DFT results

crystal & symmetry & system & theory & remark & result \\
\hline
ordered Hf$_{0.75}$Ti$_{0.25}$Se$_{2}$ & R-3m & - & BEEF-vdW & doubtful: it includes the strain energy of another functional's geometry & E$_{f}$ -1.24 eV/atom \\
MgYAl4 & Immm & (100) surface, 6.7 Å film & MS-B86bl & doubtful & density of states within about 0.2 eV of the Fermi energy 0.446 states/eV per atom \\
LiLaSn$_{2}$ & Cmcm & - & HSE03 & - & density of states within about 0.2 eV of the Fermi energy 0.254 states/eV per atom \\
Ti$_{2}$PtNi$_{2}$ & - & slab model of the (100) surface, film thickness ~10 Å, plane indexed on the ordered lattice, Fe replacing the outermost Ni atoms & DFT (PBEsol) & - & average nearest-neighbor distance ⟨d$_{NN}$⟩ 2.454 angstrom; thickness excluding van der Waals radii 8.658 angstrom; distance from a substituent to the closest unsubstituted atom of the slab 2.513 angstrom \\
CoPtF$_{6}$(10-10) surface & R-3 & 4.3 Å slab & r2SCAN meta-GGA & - & calculated bandgap 0.00 eV \\
Fr$_{3}$Cu$_{3}$As$_{2}$ & R-3m & Te$_{\mathrm{As}}$, sublattice concentration 1/8 & r2SCAN meta-GGA & - & unit-cell parameter a 6.480 angstrom; unit-cell edge length c 21.55 angstrom; average nearest-neighbor distance at the 3-coordinate dopant site 2.531 angstrom; per-atom volume change ΔV/V$_{0}$ 1.528 % \\
Y$_{6}$BS$_{5}$ & C2/m & neutral S$_{\mathrm{i}}$, 36-atom host supercell, chemical potentials taken from the elemental phases & HSE06 hybrid DFT & doubtful: it includes the strain energy of another functional's geometry & formation enthalpy 1.06 eV \\
Cd$_{2}$HgS$_{3}$(0 1 0) surface & Cmc2$_{1}$ & 10.8 Å slab & TM & - & E$_{vac}$ − E$_{CBM}$ 4.56 eV \\
SrMg2Zn9 & C2/m & neutral He interstitial, 36-atom cell & r2SCAN meta-GGA & - & density of states within about 0.4 eV of the Fermi energy 0.272 states/eV per atom \\
LaNb$_{2}$Al$_{4}$(1 0 0) surface & I4/mmm & 7.0 Å slab & r2SCAN meta-GGA & - & density of states within about 0.2 eV of the Fermi energy 0.694 states/eV per atom \\
ordered GaP$_{0.5}$As$_{0.5}$ & P4/mmm & - & vdW-DF3-opt2 & - & density of states within about 0.4 eV of the Fermi energy 0.509 states/eV per atom \\
IrInO$_{4}$ & I4$_{1}$md & neutral v$_{\mathrm{Ir}}$, 24-atom host supercell, chemical potentials taken from the elemental phases & DFT (PBEsol) & - & formation enthalpy 5.77 eV \\
NbIr$_{2}$(0 0 1) surface & I4$_{1}$/amd & 6.0 Å slab & DFT-LDA & - & density of states within about 0.2 eV of the Fermi energy 1.085 states/eV per atom \\
Nb$_{2}$CN(1 0 0) surface & Imm2 & 6.0 Å slab & DFT (PBEsol) & - & E$_{vac}$ − E$_{F}$ 4.02 eV \\
mu-Ta$_{6}$Fe$_{7}$(10-11) surface & - & 12.3 Å slab & EAM (force field) & - & γ$_{surf}$ 2.59 J m-2 \\
ordered LaIn$_{0.25}$Ga$_{0.75}$(11-20) surface & R-3m & 10.6 Å slab & PET-MAD-S 1.6 (machine-learned potential) & doubtful: the cells may differ in a second way, such as a distortion that only some of them made, so their differences needn't come from the stated change & γ$_{surf}$ 0.85 J m-2 \\